{"formula": "bare RuAl(110)", "case": "surface Ru atom (bonded to 6 Al and 4 Ru, and to C of the adsorbate; 0.1 Å above the adsorbate-free surface's top heavy atom; one of 2 alike) beside intact adsorbed thiophene, coverage 1.00 per nm²", "xc": "r2SCAN ΔSCF on r2SCAN+rVV10 geometries", "remark": "its lab check passed, but had no case like this; at best metastable, as a reacted form is lower", "Ru 3d5/2 relative binding energy (substrate line set to zero) [eV]": 0.16, "initial-state contribution to the Ru 3d5/2 core-level shift relative to the substrate peak [eV]": 0.17, "final-state term of ΔE_B(Ru 3d5/2) relative to the substrate peak [eV]": -0.01}